Computed values

Task: estimate the DFT-HSE06 result for IO$_{6}$Sr$_{2}$Tl (No. 146).
Answer: calculated band gap 3.67 eV

Q: What does DFT-r2SCAN give for NiRu$_{4}$Sc$_{5}$ (No. 123)?
A: The interband ε2 (0.5 eV) is 57, the interband ε2 (0.75 eV) is 27, the interband ε2 (1 eV) is 16, the interband ε2 (1.25 eV) is 11, the interband ε2 (1.5 eV) is 9.7 and the interband ε2 (2 eV) is 9.0.

Q: What does DFT-r2SCAN give for CFeNiY$_{2}$ (No. 123)?
A: The permittivity at 633 nm (ε1) is 2.8 and the permittivity at 633 nm (ε2) is 17.

Task: estimate the DFT-r2SCAN result for Tm2H4Se (#166).
Answer: nearest neighbours (Tm–H) 2.13 Å and nearest neighbours (Tm–Se) 2.89 Å

Q: What does r²SCAN+rVV10 give for Bi$_{2}$Ca$_{3}$In$_{3}$Sn (No. 189)?
A: The quadrupole coupling size (Bi) is 522 MHz and the highest NQR line (Bi) is 87.0 MHz.

Task: estimate the DFT-r2SCAN result for AuCV$_{3}$ (No. 221).
Answer: log moment slope with log volume 2.56 and hydrostatic bulk modulus 192 GPa

Q: What does DFT-HSE06 give for MoO$_{6}$TiZr (No. 7)?
A: The sizes of the largest moments within atomic spheres (Mo) is 1.08 μB.

Task: estimate the DFT-r2SCAN result for PTe$_{2}$Zr$_{6}$ (No. 189).
Answer: permittivity at 633 nm (ε1) -0.52 and permittivity at 633 nm (ε2) 32

Task: estimate the DFT-HSE06 result for FeMn$_{2}$N$_{8}$Sr$_{8}$ (No. 12).
Answer: calculated band gap 0.00 eV

Q: What does DFT-r2SCAN give for Bi$_{4}$Ni$_{3}$Zr$_{3}$ (No. 220)?
A: The distance to the next valence band is 0.00 eV.

Task: estimate the DFT-r2SCAN result for InSc$_{5}$Zn$_{4}$ (No. 123).
Answer: calculated band gap 0.00 eV

Task: estimate the r²SCAN+rVV10 result for C2H6O6S2Zn (Cc).
Answer: electron mass (at 10° from a) 0.94 m_e, electron mass (along b) 1.0 m_e and electron mass (at 10° from the normal to the ab plane) 4.0 m_e